DFT results

HSE06 on r²SCAN geometries predicts that selenium on the silicon site at the undissociated screw dislocation in Si (space group #227) (Burgers vector 1/2⟨110⟩, line along ⟨110⟩, core structure: glide set, reconstructed with a double period, one defect per 15.4 Å of line) (remark: the same calculation in r2SCAN missed its lab check; the clean core has a lower form, which was corrected for) has a binding energy to the dislocation (positive if they attract, charge +1) of 1.04 eV and a binding energy to the dislocation (positive if they attract, charge 0) of 1.35 eV. dielectric-dependent r²SCAN hybrid on r²SCAN geometries predicts that interstitial H at the core of the pure-edge Lomer dislocation with As core atoms in gallium arsenide GaAs (space group #216) (Burgers vector 1/2⟨110⟩, line along ⟨110⟩, glide plane (001), core structure: 5/7 ring, one defect per 16.0 Å of line) (remark: the same calculation in r2SCAN missed its lab check in Si; may be much too strong, as the cell's other dislocations add to the shear; includes the potential of a charged line, which depends on the cell; the crystal between the cell's cores is strongly sheared) has a binding energy to the dislocation (positive if they attract, Fermi level 47% of the way up the gap, charge -1 at the core and +1 in the bulk) of 0.94 eV. r²SCAN gives aluminum on the silicon sublattice at the Si-core Lomer dislocation in SiC (space group #216) (Burgers vector 1/2⟨110⟩, line along ⟨110⟩, glide plane (001), core structure: 5/7 ring, one defect per 12.3 Å of line) (remark: this method missed its lab check in Si; the crystal between the cell's cores is strongly sheared) a binding energy to the dislocation (positive if they attract, Fermi level 0.34 eV above the valence band) of 0.69 eV and a binding energy to the dislocation (positive if they attract, Fermi level 1.66 eV above the valence band) of 0.69 eV.